Calculated properties

YScIn$_2$N$_4$ (P1, no. 1) by SevenNet-l3i5 (machine-learned potential) -> volume 13.1 Å³ per atom
V2SeO4F2 (Imma) by PBE+U -> largest spin moment on one atom 1.900 μB